DFT results

[r2SCAN meta-GGA] trigonal ordered Ga0.75Al0.25As (#156), +2.4% uniaxial strain along [0001]: average transverse strain = -0.350 %
[CHGNet 0.3.0 (machine-learned potential)] orthorhombic ordered Ge0.5Si0.5O2 (#31), +1.5% shear strain between [001] and [100] (remark: without LO-TO splitting): maximum zone-center phonon frequency (no LO-TO splitting) = 871 cm-1
[DFT (PBE)] wurtzite CdSe (P63mc), +3% uniaxial strain along [11-20]: strain energy per atom = 3.246 meV/atom, tension-positive uniaxial stress = 1.207 GPa
[PBE+U] orthorhombic CaNb5VO16 (#38): formation enthalpy = -2.9 eV atom⁻¹
[DFT (PBEsol)] rhombohedral YSc2In2N5 (#160), R3m order with 25% unlike pairs: calculated density = 6.433 g/cm3, mean nearest-neighbor separation = 2.289 Å
[r2SCAN meta-GGA] NiAl2 (Immm): density of states within about 0.2 eV of the Fermi energy = 0.268 states/eV per atom, average Fermi velocity = 7.415 10⁵ m/s
[PBE+U] RbSrCrO3 (Cmce): magnetization M = 0.0 μ_B/atom
[DFT (PBE)] cubic BZO (#221), at 6 GPa: electron band mass = 0.48 m0